Calculated properties

Calculations on an ultrathin sheet of TaSnSe4 (+4.8% biaxial strain in its plane) with PET-OMat-S (machine-learned potential) yield an energy relative to the unstrained structure of 28.90 meV atom⁻¹ and a mean normal membrane stress (tension positive) of 1.937 N/m.

With DFT-PBE, we obtain for orthorhombic In3GaPSb3 [Pmm2] (+3.6% uniaxial strain along [001]) (remark: doubtful) an energy relative to the unstrained structure of 5.498 meV atom⁻¹.

With PET-OMat-S (machine-learned potential), we obtain for rutile titanium(IV) oxide (+2.4% biaxial strain in the (001) plane) an energy relative to the unstrained structure of 12.33 meV atom⁻¹ and an average in-plane stress (σxx + σyy)/2 (tensile > 0) of 7.359 GPa.

Calculations on matlockite (PbFCl) (-4.5% uniaxial strain along [001]) with DFT-PBE yield an energy relative to the unstrained structure of 4.480 meV atom⁻¹ and a uniaxial tensile stress (negative in compression) of -1.562 GPa.

Calculations on YScInN3 [P3m1] (+3% biaxial strain in the (0001) plane) with DFT-PBE yield an energy relative to the unstrained structure of 26.53 meV atom⁻¹ and an average in-plane stress (σxx + σyy)/2 (tensile > 0) of 10.31 GPa.

With SevenNet-0+D3(BJ) (machine-learned potential), we obtain for rhombohedral ZrRuN2 [R-3m] (-3% uniaxial strain along [11-20]) an energy relative to the unstrained structure of -1.047 meV atom⁻¹ and a uniaxial tensile stress (negative in compression) of 1.852 GPa.

With PET-OMat-S (machine-learned potential), we obtain for tetragonal Fe6CoPt [P4/mmm] (+2% biaxial strain in the (001) plane) an energy relative to the unstrained structure of 5.340 meV atom⁻¹ and an average in-plane stress (σxx + σyy)/2 (tensile > 0) of 3.461 GPa.

With GFN1-xTB (tight binding), we obtain for GaN (gallium mononitride) (+3.6% shear strain between [0001] and [11-20]) an energy relative to the unstrained structure of 2.214 meV atom⁻¹ and a tangential stress of 1.516 GPa.

Calculations on trigonal HfTiTa2Nb2C6 [P3m1] (+1.2% uniaxial strain along [0001]) with PET-OMat-S (machine-learned potential) yield an energy relative to the unstrained structure of 1.882 meV atom⁻¹ and a uniaxial tensile stress (negative in compression) of 4.471 GPa.

With rVV10, we obtain for orthorhombic SnGeTe2 [Pmn21] (-1.5% biaxial strain in the (010) plane) an energy relative to the unstrained structure of 3.489 meV atom⁻¹ and an average in-plane stress (σxx + σyy)/2 (tensile > 0) of -1.138 GPa.

With PET-MAD-S 1.6 (machine-learned potential), we obtain for trigonal Cr3TaCN3 [P3m1] (-1.6% uniaxial strain along [0001]) an energy relative to the unstrained structure of 4.339 meV atom⁻¹ and a uniaxial tensile stress (negative in compression) of -9.873 GPa.

With PET-OMat-S (machine-learned potential), we obtain for NaZnO4 [P2/m] (+1.5% uniaxial strain along [010]) an energy relative to the unstrained structure of 0.637 meV atom⁻¹ and a uniaxial tensile stress (negative in compression) of 1.211 GPa.